Calculated properties

Neutral U on the Ni site in UNi4Al [F-43m] (24-atom supercell, referenced to the pure elements) was studied in mBEEF (remark: doubtful: it includes the strain energy of another functional's geometry), where its defect formation energy equals 1.5 eV.
A neutral Te vacancy defect (next to 3 La, 2 Sc and 1 Y) in La3Y2ScTe6 [C2/m] (36-atom supercell, referenced to the pure elements) was studied in AM05 (remark: doubtful: it includes the strain energy of another functional's geometry), where its defect formation energy equals 4.0 eV.
A neutral Ga vacancy defect (site 2 of 3) in Ga6PAs5 [P-4m2] (24-atom supercell, referenced to the pure elements) was studied in WC (remark: doubtful: it includes the strain energy of another functional's geometry), where its defect formation energy equals 3.1 eV.
A neutral Si vacancy (site 3 of 4) in Pd3NiSi4 [Pm] (32-atom cell, from the pure elements) was studied in r²SCAN+SOC (remark: doubtful: it includes the strain energy of another functional's geometry), where its defect formation energy equals 0.7 eV.
Within vdW-DF-cx, neutral H at an interstitial site in Mg8AuAl2 [Immm] (44-atom supercell, referenced to the pure elements) (remark: doubtful: it includes the strain energy of another functional's geometry) is found to have a defect formation energy of -0.1 eV.
A neutral Ag vacancy in Ti5AgAl4 [P4/mmm] (40-atom cell, from the pure elements) was studied in r2SCAN, where its defect formation energy equals 1.6 eV.
A neutral H interstitial in UCu2P2O10 [C2/m] (30-atom cell, from the pure elements) was studied in TM (remark: doubtful: it includes the strain energy of another functional's geometry), where its defect formation energy equals -0.4 eV.
Neutral Mo on the Pt site in MoCo4Pt [F-43m] (24-atom supercell, referenced to the pure elements) was studied in PBEsol, where its defect formation energy equals 0.3 eV.
Within r²SCAN+rVV10, a neutral B vacancy in ScRhNi2B [P4/mmm] (30-atom cell, from the pure elements) (remark: doubtful: it includes the strain energy of another functional's geometry) is found to have a defect formation energy of -0.6 eV.
Within PBEsol, a neutral Te vacancy (site 1 of 3) in In8Te3Se2S3 [Cm] (48-atom cell, from the pure elements) is found to have a defect formation energy of 0.7 eV.
Neutral Li at an interstitial site in CdZn3S3Se [Amm2] (32-atom supercell, referenced to the pure elements) was studied in r²SCAN+D3(BJ), where its defect formation energy equals 0.6 eV.
A neutral native Mg interstitial in SrMgPt2Si2 [P-3m1] (54-atom supercell, referenced to the pure elements) was studied in r²SCAN+SOC (remark: doubtful: it includes the strain energy of another functional's geometry), where its defect formation energy equals 2.1 eV.
A neutral Au vacancy (site 4 of 4) in Au8In3 [C2/m] (33-atom cell, In-rich) was studied in TM (remark: doubtful: it includes the strain energy of another functional's geometry), where its defect formation energy equals 0.5 eV.
Within r2SCAN, a neutral Pt vacancy defect in Mg3Y3Pt2Al [P31m] (54-atom supercell, referenced to the pure elements) is found to have a defect formation energy of 3.1 eV.
A neutral Se vacancy (next to 3 Mo) in NbMoS2Se2 [Imm2] (24-atom cell, from the pure elements) was studied in r²SCAN+rVV10, where its defect formation energy equals 3.3 eV.
Within PET-MAD-S 1.6 (machine-learned potential), a neutral N vacancy defect in Mg2YSnN [P4/mmm] (30-atom supercell, referenced to the pure elements) is found to have a defect formation energy of 2.8 eV.
Within PBEsol, a neutral B interstitial in Hf2Ta3VC6 [C2/m] (36-atom cell, from the pure elements) is found to have a defect formation energy of 2.2 eV.
Within BLYP+D3, a neutral Te vacancy in CsBiSTe [R3m] (28-atom cell, from the pure elements) (remark: doubtful: it includes the strain energy of another functional's geometry) is found to have a defect formation energy of 2.2 eV.
A neutral Ca vacancy defect in Ca2Mg5Y [I4/mmm] (32-atom supercell, referenced to the pure elements) was studied in PBEsol, where its defect formation energy equals 1.4 eV.
Within r2SCAN, a neutral Na vacancy (13-fold site) in Na5GaGe2 [P21/m] (32-atom cell, from the pure elements) is found to have a defect formation energy of 1.1 eV.
A neutral Sn vacancy defect (4-fold site) in Ca2Rh4Sn3Sb [P-4m2] (30-atom supercell, referenced to the pure elements) was studied in rSCAN (remark: doubtful: it includes the strain energy of another functional's geometry), where its defect formation energy equals 1.6 eV.
A neutral In-on-P antisite in In5GaP4Sb2 [C222] (24-atom cell, from the pure elements) was studied in HSE06 (remark: doubtful: it includes the strain energy of another functional's geometry), where its defect formation energy equals 2.4 eV.
A neutral O vacancy defect (site 3 of 4) in BaPbZr2O6 [Cm] (30-atom supercell, referenced to the pure elements) was studied in HSE06 (remark: doubtful: it includes the strain energy of another functional's geometry), where its defect formation energy equals 5.1 eV.
Neutral In on the Sb site (next to 4 In) in In3AlAs2Sb2 [Pmm2] (32-atom supercell, referenced to the pure elements) was studied in r2SCAN, where its defect formation energy equals 1.4 eV.